Simulation summary

r²SCAN run on Ra2LuMoO6 (space group Fm-3m), neutral Lu_{Ra}, 40-atom cell finished: electronic DOS in a window of about ±0.4 eV centered on the Fermi energy = 0.478 states/eV per atom
r²SCAN run on Mn2FeNi (space group I-4m2) finished: magnetic moment = 2.7 μ_B/atom
HSE06 run on CaV2O5 (space group Pmmn), In substituting for V, 1 in 8 (remark: not the ground state; doubtful: it includes the strain energy of another functional's geometry) finished: substitution energy E_sub = 4.8 eV
PET-OMat-S (machine-learned potential) run on DyMn2Ge2 (space group I4/mmm), (100) surface, 7.8 Å film finished: surface energy per unit area = 1.6 J/m2
PET-OMAD-S (machine-learned potential) run on Y3CuAl3Si2 (space group P-62m) (remark: without LO-TO splitting) finished: highest phonon wavenumber at q = 0 (without LO–TO splitting) = 310 cm-1
r²SCAN run on Al2S3 (space group C2/m) finished: volume = 19 Å^3/atom
GGA-PBEsol run on ScInCrF6 (100) surface (space group C2), 8.7 Å film finished: surface energy per unit area = 0.3 J/m2
SOGGA11 run on NaNpCO5 (space group Pmn21), neutral O vacancy (site 1 of 4), 32-atom cell, from the pure elements (remark: doubtful: it includes the strain energy of another functional's geometry) finished: formation enthalpy = 3.8 eV
AM05 run on A15 Ti3Ir (space group Pm-3n) (remark: doubtful: it includes the strain energy of another functional's geometry) finished: E_f = -0.6 eV atom⁻¹
r²SCAN run on Nb2SC MAX phase finished: calculated band gap E_g = 0.0 eV [expt.: band gap 0 eV (a metal, no gap)]
r²SCAN run on BaScAuS3 (110) surface (space group Cmcm), 7.6 Å film finished: IP = 5.2 eV
HSE06 run on ScRh3 (111) surface (space group Pm-3m), 4.5 Å film finished: electronic DOS in a window of about ±0.2 eV centered on the Fermi energy = 0.985 states/eV per atom